## amorphous indium gallium zinc oxide with an atomic ratio of In:Ga:Zn = 2:1:1, H atom (neighbours In at 1.92 Å (which has 5 O), Zn at 1.92 Å (4 O); nearest O at 2.45 and 2.80 Å) at an O vacancy holding one H (charge +1; as H on metal; the missing O was bonded to 3 In and 1 Zn; nearest metals In at 2.0 Å, Zn at 2.0 Å, In at 2.3 Å, In at 2.4 Å and Ga at 3.2 Å)
DFT (r2SCAN) results
remark: such values missed their lab check, which had only other elements; a learned potential made the glass
quadrupole coupling C_Q of ²H: 0.043 MHz
field-gradient asymmetry η: 0.18